Computed values

According to MS0, lanthanum substituting for strontium (La_Sr) in ordered SrPt₂Ga₀.₅Al₁.₅ (C222) (on 1 of 6 sublattice sites) has a density of states within about 0.4 eV of the Fermi level of 0.502 states/eV per atom.